Computed values

At the transition-state theory on ωB97M-V//r2SCAN+rVV10 level, the reaction O-H* + O-SiCl3* → (O)2SiCl2* + HCl (later ligand exchange; following O-H* + SiCl4 → O-SiCl3* + HCl; the grafted Si is bonded to one O of the surface) on α-cristobalite SiO2(101) terminated by 4.9 non-geminal single silanol groups per nm² (1.63 nm² cell) (remark: r2SCAN+rVV10 missed its lab check on barriers) shows a log10 of the rate coefficient for crossing the barrier, in s⁻¹, at 100 °C of -7.8, a log10 of the rate coefficient for crossing the barrier, in s⁻¹, at 200 °C of -3.7, a log10 of the rate coefficient for crossing the barrier, in s⁻¹, at 300 °C of -1.1 and a log10 of the rate coefficient for crossing the barrier, in s⁻¹, at 400 °C of 0.8. At the transition-state theory on RPBE//r2SCAN+rVV10 level, the reaction O-H* + Sb(OEt)3 → O-Sb(OEt)2* + EtOH (first ligand exchange) on monoclinic HfO2(-111) ALD starting surface with 2.3 terminal hydroxyls and 2.3 bridging hydroxyls (OH) per nm² (1.31 nm² cell) (remark: r2SCAN+rVV10 missed its lab check on barriers; crowded by its periodic images; other bonds change too; the saddle may be that of another motion) shows a log10(k/s⁻¹) from the adsorbed state at 100 °C of 7.5, a log10(k/s⁻¹) from the adsorbed state at 200 °C of 8.8, a log10(k/s⁻¹) from the adsorbed state at 300 °C of 9.7 and a log10(k/s⁻¹) from the adsorbed state at 400 °C of 10.3. At the transition-state theory on ωB97M-V//r2SCAN+rVV10 level, the etch step (*N)3Si(NH2) + HF(g) + HF(g) → (*N)3SiF + HF(g) + NH3(g) (HF replacing NH2, with a second HF as the proton's relay) on amorphous Si3N4 with 4.3 NH2 and 4.3 NH per nm² (at a site where one Si atom starts bonded to N at 1.73, N at 1.73, N at 1.79, N at 1.79 Å, 1.16 nm² cell) (remark: r2SCAN+rVV10 missed its lab check on barriers; a higher saddle may lie on the way; its edge-sharing tetrahedra may be unusually reactive; one patch of a glass that a learned potential made; one site of one small amorphous model; the saddle covers only a later part of the step; the surface is metastable, as it has a lower form) shows a log10(k/s⁻¹) from the adsorbed state at 25 °C of 0.1, a log10(k/s⁻¹) from the adsorbed state at 250 °C of 5.3 and a log10(k/s⁻¹) from the adsorbed state at 600 °C of 8.1. According to transition-state theory on rev-vdW-DF2//r2SCAN+rVV10, the reaction Ge2H6(g) → Ge2H5* + H* (dissociative adsorption) at the two atoms of the upper terrace's last dimer (bare Si and bare Si) on otherwise H-covered Si(001)-2×1 with rebonded SB steps (4.73 nm² cell) (remark: r2SCAN+rVV10 missed its lab check on barriers) has a log10(k/s⁻¹) from the adsorbed state at 800 °C of 11.4 and a log10(k/s⁻¹) from the adsorbed state at 1000 °C of 11.5. At the transition-state theory on ωB97M-V//r2SCAN+rVV10 level, the reaction O-H* + (O)2BCl* → (O)3B* + HCl (later ligand exchange; following O-H* + BCl3 → O-BCl2* + HCl and then O-H* + O-BCl2* → (O)2BCl* + HCl; the grafted B is bonded to two O and one OH of the surface) on (0001)-oriented α-Al2O3 with a hydroxylated surface, 15.3 bridge-bonded OH per nm² (1.37 nm² cell) (remark: r2SCAN+rVV10 missed its lab check on barriers; the products lie above the transition state) shows a log10 of the rate coefficient for crossing the barrier, in s⁻¹, at 100 °C of 10.0, a log10 of the rate coefficient for crossing the barrier, in s⁻¹, at 200 °C of 10.6, a log10 of the rate coefficient for crossing the barrier, in s⁻¹, at 300 °C of 11.0 and a log10 of the rate coefficient for crossing the barrier, in s⁻¹, at 400 °C of 11.3. At the transition-state theory on r2SCAN+rVV10 level, the reaction F* + H* → HF(g) (recombinative desorption) at neighbouring atoms of two dimers in one row (Si-F and Ge-H) on otherwise clean Si(001)(2×1) (2.36 nm² cell) (remark: this method missed its lab check on barriers; the reference surface relaxed to a lower form) shows a log_10 of the elementary rate constant k in s⁻¹ for passage over the barrier at T = 400 °C of -5.3, a log_10 of the elementary rate constant k in s⁻¹ for passage over the barrier at T = 600 °C of -1.0, a log_10 of the elementary rate constant k in s⁻¹ for passage over the barrier at T = 800 °C of 1.7 and a log_10 of the elementary rate constant k in s⁻¹ for passage over the barrier at T = 1000 °C of 3.5. At the transition-state theory on r2SCAN+rVV10 level, the reaction Si-H* + AlMe3 → Si-AlMe2* + CH4 (ligand exchange on a hydrogen-ended surface) on H-terminated 4H-SiC(0001) with one H per surface Si (0.98 nm² cell) (remark: not checked against measurements; on the hexagonally stacked one of this polytype's two terraces) shows a log10(k/s⁻¹) from the adsorbed state at 300 °C of -2.1 and a log10(k/s⁻¹) from the adsorbed state at 400 °C of -0.1. At the transition-state theory on HSE06-D3(BJ)//r2SCAN+rVV10 level, the reaction NH3(g) → NH2* + H* (dissociative adsorption) at the two atoms of one dimer (bare Ge and bare Ge) on otherwise Cl-covered Ge(001)-2×1 (2.56 nm² cell) (remark: r2SCAN+rVV10 missed its lab check on barriers) shows a log10(k/s⁻¹) from the adsorbed state at 300 °C of -1.6, a log10(k/s⁻¹) from the adsorbed state at 400 °C of 0.5 and a log10(k/s⁻¹) from the adsorbed state at 500 °C of 2.1. According to transition-state theory on rev-vdW-DF2//r2SCAN+rVV10, the etch step *WOCl2 + *Cl → WOCl3(g) (the W is an adatom, and takes Cl from the terrace) on W(110) at a terrace loading of 5.3 Cl/nm² (1.13 nm² cell) (remark: not checked against measurements; a higher saddle may lie on the way; the products lie above the transition state; the saddle may be that of another motion) has a log10 of the rate coefficient for barrier crossing in s⁻¹ at 25 °C of 6.2, a log10 of the rate coefficient for barrier crossing in s⁻¹ at 250 °C of 8.8 and a log10 of the rate coefficient for barrier crossing in s⁻¹ at 600 °C of 10.3. At the transition-state theory on r2SCAN+rVV10 level, the reaction SiH3* → SiH2* + H* (decomposition of an adsorbed fragment; the group's H moves to a surface N atom that is two bonds from its site, and its Si atom bonds to a surface In atom that is three or more bonds from its site) at two bonded surface atoms (In-H and N-SiH3) on otherwise unpassivated InN(10-10) surface (1.61 nm² cell) (remark: this method missed its lab check on barriers) shows a log10 of the rate coefficient for crossing the barrier, in s⁻¹, at 400 °C of 4.3, a log10 of the rate coefficient for crossing the barrier, in s⁻¹, at 550 °C of 5.9 and a log10 of the rate coefficient for crossing the barrier, in s⁻¹, at 700 °C of 6.9. At the transition-state theory on HSE06-D3(BJ)//r2SCAN+rVV10 level, the reaction SiH3(NiPr2) → SiH3* + NiPr2* (dissociative adsorption) on anatase TiO2(101), bare (1.16 nm² cell) (remark: r2SCAN+rVV10 missed its lab check on barriers) shows a log10(k/s⁻¹) from the adsorbed state at 100 °C of 4.2, a log10(k/s⁻¹) from the adsorbed state at 200 °C of 6.0, a log10(k/s⁻¹) from the adsorbed state at 300 °C of 7.1 and a log10(k/s⁻¹) from the adsorbed state at 400 °C of 7.9. At the transition-state theory on r2SCAN+rVV10 level, the reaction Si2Cl6 → SiCl3* + SiCl3* (dissociative adsorption; SiCl3 = trichlorosilyl) on clean amorphous InGaZnO4 surface (1.16 nm² cell) (remark: this method missed its lab check on barriers; a barrierless path may exist; one patch of a glass that a learned potential made) shows a log10(k/s⁻¹) from the adsorbed state at 100 °C of 11.5, a log10(k/s⁻¹) from the adsorbed state at 200 °C of 11.8, a log10(k/s⁻¹) from the adsorbed state at 300 °C of 12.0 and a log10(k/s⁻¹) from the adsorbed state at 400 °C of 12.2. According to transition-state theory on HSE06-D3(BJ)//r2SCAN+rVV10, the reaction N-H* + AlH3(NMe3) → N-AlH2(NMe3)* + H2 (first ligand exchange) on AlN(10-10) with every surface Al capped by one NH2 and every surface N by one H (0.93 nm² cell) (remark: r2SCAN+rVV10 missed its lab check on barriers; a higher saddle may lie on the way; a lower path may exist) has a log10(k/s⁻¹) from the adsorbed state at 100 °C of -0.7, a log10(k/s⁻¹) from the adsorbed state at 200 °C of 2.1, a log10(k/s⁻¹) from the adsorbed state at 300 °C of 4.0 and a log10(k/s⁻¹) from the adsorbed state at 400 °C of 5.3. According to transition-state theory on rev-vdW-DF2//r2SCAN+rVV10, the reaction O-InCl2* + H2O → O-InCl(OH)* + HCl (co-reactant's ligand exchange; following O-H* + InCl3 → O-InCl2* + HCl; the grafted In is bonded to one O and one OH of the surface) on hydroxylated rutile SnO2(110) with terminal OH at 4.7 nm⁻² and bridging OH at 4.7 nm⁻² (1.29 nm² cell) (remark: r2SCAN+rVV10 missed its lab check on barriers; sensitive to the slab's thickness; the products lie above the transition state) has a log10(k/s⁻¹) from the adsorbed state at 300 °C of 4.3 and a log10(k/s⁻¹) from the adsorbed state at 400 °C of 5.6. At the transition-state theory on r2SCAN+rVV10 level, the reaction H* + H* → H2(g) (recombinative desorption) at facing atoms of two dimer rows (Ge-H and Sn-H) on otherwise clean Ge(001)-(2×1) surface (2.56 nm² cell) (remark: this method missed its lab check on barriers) shows a log10 of the rate coefficient for crossing the barrier, in s⁻¹, at 300 °C of 0.9, a log10 of the rate coefficient for crossing the barrier, in s⁻¹, at 400 °C of 2.8 and a log10 of the rate coefficient for crossing the barrier, in s⁻¹, at 500 °C of 4.2. According to transition-state theory on r2SCAN+rVV10, the reaction O-H* + O-Ti(OiPr)3* → (O)2Ti(OiPr)2* + iPrOH (later ligand exchange; following O-H* + Ti(OiPr)4 → O-Ti(OiPr)3* + iPrOH; the grafted Ti is bonded to two O and one OH of the surface) on amorphous Ta2O5 surface with an OH density of 4.7 nm⁻² (1.27 nm² cell) (remark: this method missed its lab check on barriers; one patch of a glass that a learned potential made; the products lie above the transition state) has a log10 k (s⁻¹) for barrier crossing from the initial state of the path, 100 °C of 11.3, a log10 k (s⁻¹) for barrier crossing from the initial state of the path, 200 °C of 11.5, a log10 k (s⁻¹) for barrier crossing from the initial state of the path, 300 °C of 11.7 and a log10 k (s⁻¹) for barrier crossing from the initial state of the path, 400 °C of 11.8.